First-principles data

r2SCAN gives tetragonal Nb8Ba5TlKO26 in P4/mmm a density of 5.43 g/cm³, an energy above competing phases of 48 meV/atom and a cohesive energy of 6.35 eV/atom.
r2SCAN+rVV10 gives trigonal AlGaSeS2 in P3c1 a density of 3.74 g/cm³, an energy above competing phases of 33 meV/atom and a cohesive energy of 4.09 eV/atom.
r2SCAN gives hexagonal Ti3C2Sb in P6_3/mmc a density of 6.04 g/cm³, an energy above competing phases of -5 meV/atom, a cohesive energy of 6.16 eV/atom and a states at Fermi level of 0.40 per eV per atom.
r2SCAN gives tetragonal Bi2Co12Fe10Na in P4/mmm a density of 8.28 g/cm³, an energy above competing phases of 76 meV/atom, a cohesive energy of 4.49 eV/atom and a states at Fermi level of 0.27 per eV per atom.
r2SCAN+rVV10 predicts that ZrSb2 in P4/nmm has a density of 7.16 g/cm³, a cohesive energy of 4.33 eV/atom and a states at Fermi level of 0.508 per eV per atom.
r2SCAN+rVV10 gives tetragonal BeBa5B2N6 in I4/mmm a density of 4.88 g/cm³, an energy above competing phases of 18 meV/atom and a cohesive energy of 5.16 eV/atom.
r2SCAN predicts that orthorhombic Al6Fe5 in Immm has a density of 5.03 g/cm³, an energy above competing phases of 48 meV/atom, a cohesive energy of 4.29 eV/atom and a states at Fermi level of 0.40 per eV per atom.
r2SCAN gives rhombohedral Ru4AuNa3O12 in R3 a density of 5.80 g/cm³ and a cohesive energy of 4.48 eV/atom.
r2SCAN gives CoNiSn3 in Pnnm a density of 8.51 g/cm³, an energy above competing phases of 65 meV/atom, a cohesive energy of 3.81 eV/atom and a states at Fermi level of 0.44 per eV per atom.
r2SCAN+rVV10 gives trigonal PdTeS in P3m1 a density of 7.22 g/cm³, an energy above competing phases of 53 meV/atom, a cohesive energy of 3.61 eV/atom and a states at Fermi level of 0.38 per eV per atom.
vdW-DF3-opt2 gives monoclinic Sr6Pb12O4H4S15I2 in C2/m a density of 5.90 g/cm³.
r2SCAN predicts that monoclinic Ga3CdY2Ge in P2_1/m has a density of 6.48 g/cm³, an energy above competing phases of 46 meV/atom, a cohesive energy of 3.71 eV/atom and a states at Fermi level of 0.30 per eV per atom.
r2SCAN gives rhombohedral Sc15CuO24 in R-3 a density of 3.96 g/cm³, an energy above competing phases of 19 meV/atom and a cohesive energy of 6.94 eV/atom.
r2SCAN+rVV10 gives hexagonal In3TeSe2 in P6_3cm a density of 5.52 g/cm³, an energy above competing phases of 15 meV/atom and a cohesive energy of 3.21 eV/atom.
r2SCAN+rVV10 gives orthorhombic GeAsSe in Pnna a density of 4.88 g/cm³, an energy above competing phases of -23 meV/atom and a cohesive energy of 3.48 eV/atom. When it is measured, the density is 5.03 g/cm³ (X-ray density, X-ray diffraction).
r2SCAN+rVV10 gives rhombohedral Sn4Se7 in R-3 a density of 5.76 g/cm³, an energy above competing phases of 34 meV/atom, a cohesive energy of 3.40 eV/atom and a states at Fermi level of 0.29 per eV per atom.
r2SCAN+rVV10 predicts that triclinic Sb16S3F42 in P1 has a density of 4.65 g/cm³, an energy above competing phases of 27 meV/atom and a cohesive energy of 3.76 eV/atom.
r2SCAN predicts that tetragonal ZrHfSc3CN4 in I4mm has a density of 6.67 g/cm³, an energy above competing phases of 26 meV/atom, a cohesive energy of 7.02 eV/atom and a states at Fermi level of 0.12 per eV per atom.
r2SCAN+D4 predicts that trigonal TiLi2N2 in P-3m1 has a density of 3.45 g/cm³ and an energy above competing phases of 11 meV/atom.
r2SCAN gives NiPd3Pt2 in P4/mmm a density of 14.76 g/cm³, an energy above competing phases of 1 meV/atom, a cohesive energy of 4.80 eV/atom and a states at Fermi level of 1.01 per eV per atom.
r2SCAN gives tetragonal SnBeCuLiS4 in I-4 a density of 3.58 g/cm³, an energy above competing phases of 9 meV/atom and a cohesive energy of 3.89 eV/atom.
r2SCAN predicts that NiPt2Ag in R-3m has a density of 15.62 g/cm³, a cohesive energy of 4.81 eV/atom and a states at Fermi level of 0.57 per eV per atom.
r2SCAN predicts that monoclinic InSc8Se6S6 in C2/m has a density of 3.77 g/cm³, an energy above competing phases of 41 meV/atom, a cohesive energy of 5.16 eV/atom and a states at Fermi level of 0.23 per eV per atom.
r2SCAN+rVV10 gives monoclinic HgBi2S4 in C2/m a density of 6.20 g/cm³, an energy above competing phases of 52 meV/atom and a cohesive energy of 2.94 eV/atom. Experiment gives HgBi2S4 (grumiplucite, C2/m) a density of 7 g/cm³ (calculated from X-ray cell).